formula	space group	system	functional	remark	result
Ba$_{3}$MgY$_{3}$Se$_{8}$	R$\bar{3}$m	-	DFT-HSE06	-	density of states within about 0.4 eV of the Fermi level 0.200 states/eV per atom
KCdSbCl6	P312	neutral H interstitial, 27-atom cell	DFT-HSE06	-	largest shift of a host atom 1.024 Å
SrPt$_{2}$Si	P3$_{2}$12	calcium-on-strontium substitution ($\mathrm{Ca_{Sr}}$), 1 of 9 replaced	DFT-r2SCAN	-	lattice constant a 6.151 Å; lattice constant c 7.380 Å; mean distance from the doped site to its 20 nearest neighbours 3.499 Å; change in volume per atom -0.537 %
CaZn$_{2}$Al$_{2}$	I4/mmm	-	MS-PBEl	doubtful: it includes the strain energy of another functional's geometry	energy of formation -0.28 eV/atom
Ba2Pt3ZnSi4	C222	-	DFT-r2SCAN	-	lattice constant a 6.229 Å; lattice constant b 6.235 Å; lattice constant c 10.17 Å
Sb$_{4}$Te$_{2}$S	R$\bar{3}$m	neutral antimony-on-tellurium antisite ($\mathrm{Sb_{Te}}$), 28-atom supercell, referenced to the pure elements	MS0	doubtful: it includes the strain energy of another functional's geometry	defect formation energy 0.32 eV
TiNb$_{4}$TaC$_{6}$	P1	-	DFT-HSE06	-	density of states within about 0.4 eV of the Fermi level 0.271 states/eV per atom
Sr2AuAl	R3m	-	DFT-PBEsol	-	density of states within about 0.2 eV of the Fermi level 0.858 states/eV per atom; shear modulus (Hill average) 10.02 GPa; Young's modulus (Hill average) 26.20 GPa; elastic constant C11 58.57 GPa; elastic constant C12 23.50 GPa; elastic constant C13 12.95 GPa
SrFe$_{2}$NAs(100) surface	Cmcm	5.8 Å thick film	DFT-HSE06	doubtful: it includes the strain energy of another functional's geometry	surface energy -0.04 J/m2
HfZr$_{2}$N(010) surface	Immm	6.6 Å thick film	r2SCAN+SOC	-	surface energy 1.82 J/m2
ZrTa$_{2}$C$_{3}$	I4/mmm	neutral zirconium vacancy ($\mathrm{V_{Zr}}$), 30-atom supercell, referenced to the pure elements	DFT-PBEsol	-	defect formation energy 6.33 eV
Sb$_{5}$Se$_{8}$(001) surface	F$\bar{4}$3m	17.5 Å thick film	MACE-MPA-0 (machine-learned potential)	-	surface energy 0.08 J/m2
Ir$_{2}$Cu$_{3}$(10$\bar{1}$1) surface	R$\bar{3}$m	6.9 Å thick film	DFT-r2SCAN	-	surface energy 2.31 J/m2
InGa$_{3}$Te$_{3}$Se	P3m1	mercury-on-gallium substitution ($\mathrm{Hg_{Ga}}$) (site 1 of 3), 1 of 12 replaced	DFT (LDA)	doubtful	net spin moment of the cell 0.382 μB; largest spin moment on one atom 0.014 μB
Cu$_{3}$AgGe$_{2}$S$_{6}$	P1	-	DFT-PBEsol	doubtful: the gap is so narrow that the bands may be crossed or inverted	calculated band gap 0.08 eV
Ti2TaMoAl8	Pmm2	Hg atom occupying an Al lattice site (site 3 of 8), 1 out of 16	WC	-	density of states within about 0.4 eV of the Fermi level 0.534 states/eV per atom
NiAuSn6	R-3	(11-20) surface, 12.7 Å film	DFT-r2SCAN	-	density of states within about 0.2 eV of the Fermi level 0.447 states/eV per atom
BaAg$_{2}$Al	P6$_{3}$/mmc	-	DFT-r2SCAN	-	lattice constant a 4.612 Å; lattice constant c 11.68 Å; density 5.867 g/cm³; mean distance to the nearest neighbour 2.879 Å; shortest distance between two atoms 2.706 Å
Rb$_{3}$Li$_{2}$I$_{5}$(010) surface	Immm	9.1 Å thick film	DFT-HSE06	-	calculated band gap 4.12 eV
CoTeBr	C2/m	freestanding sheet, 5-layer stack	DFT (LDA)	-	calculated smallest direct gap 0.332 eV
LuCo$_{2}$Ge$_{2}$	I4/mmm	-	DFT-HSE06	-	density of states within about 0.4 eV of the Fermi level 0.241 states/eV per atom
BeSiP$_{2}$	Pmn2$_{1}$	-	DFT-PBEsol	-	energy of formation -0.31 eV/atom
Ca$_{5}$MgTeS$_{5}$	Cm	-	DFT-r2SCAN	-	hole mass (harmonic mean over directions) 0.545 m_e; energy of mixing from Ca5MgS6 and Ca5MgTe6 in the C2/m structure 39.64 meV/atom
SrMgPdSi$_{2}$	I$\bar{4}$m2	neutral palladium-on-silicon antisite ($\mathrm{Pd_{Si}}$), 25-atom supercell, referenced to the pure elements	SevenNet-0 (machine-learned potential)	-	defect formation energy -0.43 eV